Computed values

compound & case & method & remark & result \\
\hline
α-cristobalite SiO2(101) with 4.9 single silanols per nm² & reaction Ge-O-H* + ZnEt2 → Ge-O-ZnEt* + C2H6 (next cycle's ligand exchange; following O-H* + GeCl4 → O-GeCl3* + HCl and then O-GeCl3* + H2O → O-GeCl2(OH)* + HCl and then O-GeCl2(OH)* + H2O → O-GeCl(OH)2* + HCl and then O-GeCl(OH)2* + H2O → O-Ge(OH)3* + HCl; the grafted Ge is bonded to one O of the surface), 1.63 nm² cell & r2SCAN+rVV10 & not checked against measurements & E$_{ads}$ before reaction (negative = bound) -0.81 eV; energy of reaction ΔE$_{r}$ at the most favourable site studied (reactants and products both separated) -1.61 eV \\
Si$_{0.5}$Ge$_{0.5}$(100) 2×1 with a single Cl bonded to each dimer atom & etch step (*Si)2(*SiCl)GeCl + Cl(g) → (*Si)(*SiCl)GeCl2 + *Si• (Cl• breaking the Ge-Si back bond, from the Ge side), site with one Ge atom initially bonded to one Cl (2.16 Å) and three Si (2.40, 2.41, 2.46 Å), 1.22 nm² surface cell & HSE06-D3(BJ)//r2SCAN+rVV10 & not checked against measurements; one random arrangement of the alloy; without the halogen atom's spin-orbit coupling & reactant adsorption energy before reaction (negative means binding) -0.23 eV \\
β-Si$_{3}$N$_{4}$(0001) (NH$_{2}$: 6.0 nm⁻², NH: 6.0 nm⁻²) & etch step (*N)2(*NH)TiF + HF(g) → (*N)2TiF2···*NH2 (HF adding across the Ti-N back bond (to *NH); Ti in place of the reacting Si atom), cell area 1.50 nm² & RPBE//r2SCAN+rVV10 & not checked against measurements & E$_{ads}$ of the reactant (negative if bound) -0.41 eV; relative energy of the product (separated reactants = 0) -0.35 eV \\
silicon (100)-(2×1) with a single hydrogen on each dimer atom & etch step I(g) → I (on its neighbour Si), with the surface's Si-Si (the named bond) parted, and Si-H formed (the first reaction of I• near the Si-Si dimer bond of (*Si)2(*SiH)SiI), 1.18 nm² supercell & HSE06-D3(BJ)//r2SCAN+rVV10 & not checked against measurements; the gas has taken charge in one state, which semilocal DFT tends to put too low; without the halogen atom's spin-orbit coupling & reactant adsorption energy before reaction (negative means binding) -0.54 eV \\